DFT results

We ran PET-OMat-S (machine-learned potential) on As replacing Si (As_Si) (site 1 of 3) in Mn₁₁Si₅ (manganese silicide) (space group Pm-3m) (on 1 of 10 sublattice sites) and found that its ΔE_sub is 1.1 eV.
When Zn replacing Al (Zn_Al) (11-fold site) in Mg-Pt-Al compound MgPtAl₅ (space group P4/mmm) (on 1 of 20 sublattice sites) is calculated with HSE (remark: doubtful: it includes the strain energy of another functional's geometry), the ΔE_sub is 0.2 eV.
We ran HSE on Lu substituting for Y in Y2ScGa2 (space group P4/mbm) (1 in 12) (remark: doubtful: it includes the strain energy of another functional's geometry) and found that its ΔE_sub is 0.2 eV.
When P replacing As (P_As) in Al₂Cs₂As₂O₉ (space group P-1) (on 1 of 8 sublattice sites) is calculated with GGA-PBEsol, the ΔE_sub is -3.9 eV.
We ran GGA-PBEsol on Zr replacing Hf (Zr_Hf) in Be-Hf compound Be₁₇Hf₂ (space group R-3m) (on 1 of 4 sublattice sites) and found that its ΔE_sub is -0.1 eV.
When Ag replacing Si (Ag_Si) in Fe₅B₂Si (space group I4/mcm) (on 1 of 4 sublattice sites) is calculated with r2SCAN+rVV10 (remark: doubtful: it includes the strain energy of another functional's geometry), the ΔE_sub is 3.5 eV.
We ran WC on In substituting for Si in Si2N2O (space group Cmc21) (1 in 16) (remark: doubtful: it includes the strain energy of another functional's geometry) and found that its ΔE_sub is 6.1 eV.
When Sc replacing La (Sc_La) in rhombohedral CuLaO₃ (on 1 of 8 sublattice sites) is calculated with GGA-PBEsol, the ΔE_sub is 1.3 eV.
When Si replacing Al (Si_Al) in Cu2Sb-type manganese aluminum germanide (on 1 of 8 sublattice sites) is calculated with rSCAN (remark: doubtful: it includes the strain energy of another functional's geometry), the ΔE_sub is 0.9 eV.
We ran GGA-PBEsol on Ce substituting for Nb in NbO (space group Pm-3m) (1 in 12) and found that its ΔE_sub is 0.3 eV.
When C replacing As (C_As) (site 1 of 4) in ordered Ga₀.₇₅Al₀.₂₅As (space group P3m1) (on 1 of 16 sublattice sites) is calculated with r²SCAN, the ΔE_sub is 2.9 eV.
We ran GGA-PBEsol on I replacing Se (I_Se) (next to 2 Mn) in CsGdMnSe₃ (cesium gadolinium manganese selenide) (space group Cmcm) (on 1 of 18 sublattice sites) (remark: not the ground state) and found that its ΔE_sub is 0.7 eV.